First-principles data

When Au1 Bi1 F6 in No. 225 is calculated with SevenNet-l3i5 (machine-learned potential) (remark: without LO-TO splitting), the highest optical phonon frequency at Γ is 380 cm⁻¹.

We ran LDA on Cd4 S2 Se1 Te1 in No. 156 (remark: without LO-TO splitting) and found that its highest optical phonon frequency at Γ is 291 cm⁻¹.

We ran PET-OMAD-S (machine-learned potential) on Pt5 Rh3 in No. 119 (remark: without LO-TO splitting) and found that its highest optical phonon frequency at Γ is 218 cm⁻¹.

We ran PET-OMat-S (machine-learned potential) on Bi2 O7 Ta2 in No. 227 (remark: without LO-TO splitting) and found that its highest optical phonon frequency at Γ is 732 cm⁻¹.

When Ag3 Al3 Ni1 in No. 160 is calculated with PET-OMat-S (machine-learned potential) (remark: without LO-TO splitting), the highest optical phonon frequency at Γ is 313 cm⁻¹.

We ran PBEsol on S3 Sn1 Th1 in No. 11 (remark: without LO-TO splitting) and found that its highest optical phonon frequency at Γ is 321 cm⁻¹.

When Co1 Fe1 In1 Ti1 in No. 216 is calculated with PET-OMat-S (machine-learned potential) (remark: without LO-TO splitting), the highest optical phonon frequency at Γ is 236 cm⁻¹.

We ran MACE-MPA-0 (machine-learned potential) on Ca2 S3 Y1 in No. 164 (remark: without LO-TO splitting) and found that its highest optical phonon frequency at Γ is 271 cm⁻¹.

We ran PET-OMat-S (machine-learned potential) on Hg2 Pb3 S4 Te1 in No. 44 (remark: without LO-TO splitting) and found that its highest optical phonon frequency at Γ is 222 cm⁻¹.

When Co4 Nb1 Ru1 in No. 216 is calculated with PBEsol (remark: without LO-TO splitting), the highest optical phonon frequency at Γ is 395 cm⁻¹.

When Cu8 Si1 in No. 139 is calculated with GFN1-xTB (tight binding) (remark: without LO-TO splitting), the highest optical phonon frequency at Γ is 184 cm⁻¹.

When K4 Ni1 Pd1 S4 in No. 12 is calculated with MACE-MPA-0 (machine-learned potential) (remark: without LO-TO splitting), the highest optical phonon frequency at Γ is 350 cm⁻¹.

When Li4Cl2IBr in I-4 is calculated with PET-OMAD-S+D3(BJ) (machine-learned potential) (remark: without LO-TO splitting), the highest optical phonon frequency at Γ is 412 cm⁻¹.

When NaHgPbSb in F-43m is calculated with PBEsol (remark: without LO-TO splitting), the highest optical phonon frequency at Γ is 135 cm⁻¹.

When Li1 Sb1 Sr1 in No. 194 is calculated with MACE-MPA-0 (machine-learned potential) (remark: without LO-TO splitting), the highest optical phonon frequency at Γ is 327 cm⁻¹.

When rock-salt TlCl in Fm-3m (+2% biaxial strain in the (110) plane, other dimensions held) is calculated with GAM (remark: without LO-TO splitting), the highest optical phonon frequency at Γ is 57 cm⁻¹. In experiments on unstrained TlCl (CsCl type, Pm-3m), the zone-centre TO phonon is 63.7 cm⁻¹.